First-principles data

Calculations on a Ga atom (bonded to 4 O; 3.64 Å from the defect) at an O vacancy holding two H (charge +2; as one H on metal and a hydroxyl; the missing O was bonded to 2 In and 2 Zn; nearest metals In at 1.9 Å, In at 2.1 Å, Zn at 2.4 Å, Zn at 3.1 Å and Ga at 3.6 Å) in low-density amorphous InGaZnO₄ (5.53 g/cm³) with r2SCAN (remark: not checked against measurements; a learned potential made the glass; without the cell's charged background, about 0.2 eV higher per unit of positive charge; with the core hole its sign may differ) yield an initial-state Ga 1s binding-energy shift (relative to its element's mean in the defect-free film) of -0.13 eV and an initial-state Ga 1s binding-energy shift (relative to the same atom without the defect) of 0.08 eV.